Calculated properties

We ran r2SCAN on a (100)-oriented surface of monoclinic IrPtSr2O6 in C2/m, monoclinic (terminated by Sr over O, from the bulk band edges) and found that its E_vac − E_VBM is 1.89 eV.
When the La–Sc exchange defect in tetragonal Cu2ScLa in P4/mmm, tetragonal (charge: 0) is calculated with r2SCAN, the total energy change on exchanging the positions of two nearby atoms is 0.58 eV.
When F on O's site in SrTiO3 in P4mm (site 1b at 0.5 0.5 0.02, in the growth that favours it most) is calculated with r2SCAN with HSE06 band edges (remark: By its imaginary polar vibration the perfect crystal would distort at 0 K, and these numbers are for the undistorted form), the defect formation energy E^f for a mid-gap Fermi level is -1.51 eV.
We ran r2SCAN on the (100) surface of Ta3Nb5 in P4/mmm (ending in half a plane of Ta2Nb2 over TaNb3) and found that its surface formation energy is 2.68 J/m².
We ran r2SCAN on a (10-1)-oriented surface of triclinic V3BiSr2O11 in P-1, triclinic (terminated by O over O, O, SrO, SrVO, BiVO2 and V) and found that its filled surface-state level above Ev is 0.14 eV and its isotropic part of the surface stress tensor (positive for tension) is 0.4 N/m.
We ran r2SCAN with HSE06 band edges on a nitrogen-on-silicon antisite (N_Si) in monoclinic Ca5Si2N6 in C2/m, monoclinic (Wyckoff position 4i (0.35, 0, 0.93), at the chemical potential limit that most favours the defect) (remark: further charges may be stable) and found that its formation energy in the +1 charge state with the Fermi level at the valence band maximum is 2.80 eV, its formation energy in the 0 charge state with the Fermi level at the valence band maximum is 4.67 eV, its formation energy in the -1 charge state with the Fermi level at the valence band maximum is 6.02 eV, its formation energy in the -2 charge state with the Fermi level at the valence band maximum is 8.69 eV and its formation energy in the -3 charge state with the Fermi level at the valence band maximum is 10.99 eV.
When the (001) surface of V2MnRu in P4/mmm (ending in half a plane of Ru over V) is calculated with r2SCAN, the surface formation energy is 3.01 J/m².
We ran r2SCAN on aluminum-site beryllium neighboring aluminum-site calcium (Be_Al–Ca_Al) in wurtzite aluminium nitride and found that its minimum energy found with respect to the nearest pair for charge -2 and defect–defect distance 4.37 Å is -0.06 eV.